Task: estimate the DFT-r2SCAN result for AgCuAl2O4 (space group P-6m2).
Answer: lowest optical phonon frequency at Γ (imaginary shown as negative) 63.94 cm-1, ⟨ε∞⟩ 5.298, long-wavelength index of refraction (isotropic average) 2.302 and signed birefringence (nε − nω) -0.216

Q: What does rMS-RPBEl give for In3AlBi4 (space group R3m)?
A: The volume per atom is 38 Å³/atom.